Q: What does r2SCAN+SOC give for Mg substituting for Nb in D022 NbAl3 [I4/mmm] (1 in 9)?
A: The density of states within about 0.4 eV of the Fermi level is 0.189 states/eV per atom.